First-principles data

1. β-NaFeO2-type zinc germanium nitride (100) surface, 10.9-Å-thick slab: DFT (PBEsol) γ$_{surf}$ 1.79 J m-2
2. Zn₃SSeTe (P3m1), (11-20) face, 8.2 Å thick film: hybrid DFT (HSE06) computed direct band gap 2.733 eV
3. Ca$_2$ZrRuO$_6$ (I4/m): hybrid DFT (HSE06) computed band gap 0.00 eV
4. Zr2AlN (P63/mmc), (10-10) surface, 11.2 Å film: PET-OMAD-S (machine-learned potential) γ$_{surf}$ 2.15 J m-2